Simulation summary

r²SCAN with the gap of HSE06, with independent particles predicts that CuZnSeBr (R3m) has a k (film, λ = 193 nm) of 0.98 and a refractive index n of the film at 193 nm of 2.64.

Boltzmann transport at a constant relaxation time (r²SCAN's bands fitted to HSE06's, with spin-orbit coupling) gives Li3ScTi4Co2Ni3Ge5 (P1, No. 1) an inertial (conductivity) effective mass at 10²¹ holes/cm³ and 600 K of 1.71 m₀, a S (p-type, 10²¹ cm⁻³, 600 K, constant τ) of 179 uV/K, a ratio of the maximum n-type power factor along the best axis to the worst-axis power factor at the same carrier concentration and 600 K of 3.9, a ratio of the maximum p-type power factor along the best axis to the worst-axis power factor at the same carrier concentration and 600 K of 1.2, an electron complexity factor at 600 K and n = 10²¹ cm⁻³ of 1.1 and a p-type Fermi surface complexity factor N_v*K* (10²¹ cm⁻³, 600 K) of 3.6.